Q: What does HSE06 give for Nb substituting for Ga in α-gallia?
A: The emission bandwidth at room temperature for hole capture by a center of charge +1 is 0.73 eV.

Q: What does r²SCAN give for interstitial H in a stack of orthorhombic Hf0.5Zr0.5O2 between TiN(111) electrodes with 5.6 more O per nm² (5.6 Å from the electrode's outer plane at interface 1, in the orthorhombic Hf0.5Zr0.5O2, 6.3×10¹³ per cm²) (remark: one site in one model)?
A: The change in the electrode's Bader electron count caused by the defect is -0.38, the QTAIM atomic charge of H is -0.54 e and the minimum bond length at the H atom (H–Zr bond) is 2 Å.

Q: What does r²SCAN give for an O atom (bonded to 3 Ga; 2.10 Å from the defect) at an O vacancy holding two H (charge +2; as one H on metal and a hydroxyl; the missing O was bonded to 3 Ga; nearest metals Ga at 1.6 Å, Ga at 2.0 Å, Ga at 2.7 Å, Ga at 3.4 Å and Ga at 3.4 Å) in amorphous Ga-Zn oxide (Ga:Zn = 2:1) (remark: such values missed their lab check; a learned potential made the glass; includes a lasting rearrangement of the glass)?
A: The nuclear quadrupole coupling constant C_Q of ¹⁷O is 5.73 MHz and the quadrupolar asymmetry parameter ηQ is 0.30.

Task: estimate the transition-state theory on rev-vdW-DF2//r2SCAN+rVV10 result for the reaction HfCp(NMe2)3 → Hf(C5H5)(NMe2)2* + NMe2* (HfCp(NMe2)3 = (cyclopentadienyl)tris(dimethylamido)hafnium) at a full inhibitor layer of butanethiol (bound by BuSH → C4H9* + S* + ½ H2; 2.7 per nm²) on W (110), bare (surface cell area 1.48 nm², p = 10 Pa) (remark: not checked against measurements; an unconfirmed saddle; the inhibitors move aside, over an unknown barrier; the product can fall back, so it assumes a further step that takes 1 s; with estimated vibrations).
Answer: log10(net TOF / s⁻¹) at 150 °C, without competing reactions -26.3, log10(net TOF / s⁻¹) at 250 °C, without competing reactions -25.1 and log10(net TOF / s⁻¹) at 350 °C, without competing reactions -24.3

Q: What does PBE0-D3(BJ)/SMD//B3LYP-D4 give for the cleavage of the Si–O bond by aqueous F⁻ in the Si(OH)3-OSiH3 cluster model of SiO2 (plus 3 explicit H2O, etchant conc. 1 M, proceeding associatively) (remark: this method missed its lab check; the change with temperature is unreliable)?
A: The log10 of the per-bond transition state theory rate in s⁻¹ at 80 °C in 1 M etchant is 2.5.

Q: What does r2SCAN+rVV10+SOC give for an adatom of Te on free-standing monolayer 2H-WTe2 (remark: such values missed their lab check)?
A: The E(-1/0) - E_VBM is 1.38 eV, the E_CBM - E(-1/0) is -0.53 eV and the ε(0/-1) − E_vac is -3.21 eV.

Task: estimate the r2SCAN+rVV10//PBE0-D3(BJ) result for the gas-phase reaction SiI3OC(CH3)(CHC(CH3)(O)) → CH3CCC(CH3)O + SiI3OH (remark: not checked against measurements).
Answer: ΔrH(298 K) 168.2 kJ/mol

Q: What does DD-r2SCAN give for interstitial C in C in Fd-3m (in its lowest form at each charge)?
A: The minimum principal component of the elastic dipole tensor, charge state -1, Fermi level at the valence band maximum (positive for expansion) is 13.5 eV, the intermediate principal value of the elastic dipole tensor (positive = expansive) for charge state -1, Fermi level at the VBM is 15.9 eV and the largest principal value of the elastic dipole tensor in charge state -1 with the Fermi level at the VBM (positive for lattice expansion) is 66.8 eV.